Calculations on Ge1 Ir1 Pd5 Si2 (Amm2) ((010) plane strained biaxially by -3%) with PET-OMAD-S (machine-learned potential) yield a strain energy of 14.72 meV per atom and a mean in-plane stress σ∥ (positive = tensile) of -5.820 GPa.

Calculations on Co3 Fe4 Pt1 (Cmmm) (uniaxially strained by -1% along [010]) with EAM (force field) yield a strain energy of 0.354 meV per atom and a uniaxial stress (+ tensile, − compressive) of -0.990 GPa.

Calculations on GeSi5N8 (Pm) (-0.8% biaxial strain in the (001) plane) with GFN1-xTB (tight binding) yield a strain energy of 1.466 meV per atom and a mean in-plane stress σ∥ (positive = tensile) of -2.582 GPa.

With LDA, we obtain for Pb1 Se2 Sn3 Te2 (I4/mmm) ((001) plane strained biaxially by +1.5%) a strain energy of 5.449 meV per atom and a mean in-plane stress σ∥ (positive = tensile) of 2.123 GPa.

Calculations on O6 Sn1 Ti2 (C2) ((001) plane strained biaxially by +2%) with r2SCAN yield a strain energy of 0.278 meV per atom and a mean in-plane stress σ∥ (positive = tensile) of 0.472 GPa.

Calculations on Cd4 Hg2 S1 Te5 (P3m1) ([0001] axis strained by +2%, remaining dimensions unchanged) with PBE yield a strain energy of 2.373 meV per atom and a uniaxial stress (+ tensile, − compressive) of 1.234 GPa.

Calculations on Bi1 In1 (Pmmn) (-3% biaxial strain in (001), no Poisson relaxation) with r2SCAN+D4 (remark: doubtful: it includes the strain energy of another functional's geometry) yield a strain energy of 34.56 meV per atom.

With SevenNet-0 (machine-learned potential), we obtain for rock-salt SnTe (Fm-3m) (+1.5% biaxial strain in the (001) plane) a strain energy of 5.348 meV per atom and a mean in-plane stress σ∥ (positive = tensile) of 1.656 GPa.

With PBEsol, we obtain for Ru3 Si2 Y1 (P6/mmm) ((101̄0) plane strained biaxially by +1.5%) a strain energy of 7.143 meV per atom and a mean in-plane stress σ∥ (positive = tensile) of 4.915 GPa.

With PET-OMat-S (machine-learned potential), we obtain for a nanosheet of Pb1 Se1 (+1% in-plane uniaxial strain perpendicular to the shortest lattice vector, other dimensions fixed) a strain energy of 0.712 meV per atom and a 2D uniaxial stress σ (positive in tension) of 0.471 N/m.

Calculations on TiGeO4 (Cmmm) (+2% biaxial strain in the (100) plane) with PW91 yield a strain energy of 12.77 meV per atom and a mean in-plane stress σ∥ (positive = tensile) of 10.05 GPa.

With PBE, we obtain for Sr2BiAsO6 (I4/m) (-4.5% biaxial strain in the (001) plane, other dimensions held) a strain energy of 58.03 meV per atom and a mean in-plane stress σ∥ (positive = tensile) of -15.96 GPa.

With r2SCAN, we obtain for Ag1 Au1 F4 (I4/mcm) ((001) plane strained biaxially by -2%) a strain energy of 2.561 meV per atom and a mean in-plane stress σ∥ (positive = tensile) of -1.125 GPa.

With WC, we obtain for C1 Hf1 Se1 Zr1 (R3m) (+2.4% biaxial strain in (0001), no Poisson relaxation) a strain energy of 21.64 meV per atom and a mean in-plane stress σ∥ (positive = tensile) of 8.493 GPa.

With PBE+D3(BJ), we obtain for low quartz (SiO₂) (+1.5% biaxial strain in (112̄0), no Poisson relaxation) a strain energy of 2.009 meV per atom and a mean in-plane stress σ∥ (positive = tensile) of 1.615 GPa.

With PBE, we obtain for Co1 Ni1 Si4 (C2/m) (-4.5% biaxial strain in (010), no Poisson relaxation) (remark: doubtful) a strain energy of 74.98 meV per atom.

Calculations on a nanosheet of Hf1 Pt1 S2 Te2 (uniaxial strain of +3% in the sheet plane, transverse to the shortest primitive vector) with optB86b-vdW yield a strain energy of 3.198 meV per atom and a 2D uniaxial stress σ (positive in tension) of 0.965 N/m.

With LDA, we obtain for BaSrZr2O6 (Amm2) (-1% biaxial strain in the (001) plane) a strain energy of 2.973 meV per atom and a mean in-plane stress σ∥ (positive = tensile) of -3.299 GPa.

Calculations on La1 Si4 Zr3 (Pm) ((001) plane strained biaxially by -1.5%) with PET-MAD-S 1.6 (machine-learned potential) yield a strain energy of 5.502 meV per atom and a mean in-plane stress σ∥ (positive = tensile) of -3.115 GPa.

Calculations on Ga1 In3 Se4 (P3m1) ((101̄0) plane strained biaxially by -2%) with MACE-MPA-0+D3(BJ) (machine-learned potential) yield a strain energy of 4.215 meV per atom and a mean in-plane stress σ∥ (positive = tensile) of -1.205 GPa.

Calculations on Ta2VMoP4 (Pm) (-2% uniaxial strain along [010]) with PET-OMAD-S (machine-learned potential) yield a strain energy of 3.405 meV per atom and a uniaxial stress (+ tensile, − compressive) of -3.702 GPa.

With PBE, we obtain for B2 Fe1 Ni1 (Pmn2₁) (uniaxially strained by -0.75% along [100]) a strain energy of 0.507 meV per atom and a uniaxial stress (+ tensile, − compressive) of -1.640 GPa.

Calculations on O4 Si1 Sn1 (Cc) (uniaxially strained by -1.2% along [010]) with PBEsol yield a strain energy of 0.514 meV per atom and a uniaxial stress (+ tensile, − compressive) of -0.408 GPa.

With r2SCAN, we obtain for zinc-blende MnN ((110) plane strained biaxially by +1%) a strain energy of 1.572 meV per atom and a mean in-plane stress σ∥ (positive = tensile) of 2.798 GPa.